180° polarization domain wall on (10-10) in wurtzite-structure ZnO, IDB* zigzag inversion domain boundary, -2% biaxial strain perpendicular to the c axis | r2SCAN+rVV10 (remark: this method missed its lab check) | domain-wall expansion (wall-normal) 7 pm
180° polarization domain wall on (11-20) in wurtzite-structure AlP, armchair IDB, ε<sub>11</sub> = ε<sub>22</sub> = -3% (3 = polar axis) | r2SCAN+rVV10 (remark: this method missed its lab check) | domain-wall expansion (wall-normal) 7 pm
180° polarization domain wall on (21-30) in wurtzite-structure BeO, IDB*, kink density 1 per 2.5 cells, wall displacement via kink migration, ε<sub>xx</sub> = ε<sub>yy</sub> = +4% with z along the polar axis | r2SCAN+rVV10 (remark: this method missed its lab check) | domain-wall expansion (wall-normal) 3 pm
180° polarization domain wall on (10-10) in wurtzite-structure ZnS, IDB* zigzag inversion domain boundary, -2% biaxial strain perpendicular to the c axis | r2SCAN+rVV10 (remark: this method missed its lab check) | domain-wall expansion (wall-normal) 7 pm
180° polarization domain wall on (21-30) in wurtzite-structure GaN, IDB*, kink density 1 per 2.5 cells, wall displacement via kink migration, ε<sub>xx</sub> = ε<sub>yy</sub> = +2% with z along the polar axis | r2SCAN+rVV10 (remark: this method missed its lab check) | domain-wall expansion (wall-normal) 6 pm
180° polarization domain wall on (21-30) in wurtzite-structure ZnSe, IDB* wall with one kink per 2.5 unit cells, moving by kink propagation | r2SCAN+rVV10 (remark: this method missed its lab check) | domain-wall expansion (wall-normal) 9 pm
180° polarization domain wall on (11-20) in wurtzite-structure AlN, armchair IDB, ε<sub>11</sub> = ε<sub>22</sub> = -2% (3 = polar axis) | r2SCAN+rVV10 (remark: this method missed its lab check) | domain-wall expansion (wall-normal) 3 pm
180° polarization domain wall on (11-20) in wurtzite-structure CuBr, armchair IDB, ε<sub>11</sub> = ε<sub>22</sub> = -3% (3 = polar axis) | r2SCAN+rVV10 (remark: this method missed its lab check) | domain-wall expansion (wall-normal) -8 pm
180° polarization domain wall on (11-20) in wurtzite-structure MgTe, armchair IDB, ε<sub>11</sub> = ε<sub>22</sub> = +3% (3 = polar axis) | r2SCAN+rVV10 (remark: this method missed its lab check) | domain-wall expansion (wall-normal) 8 pm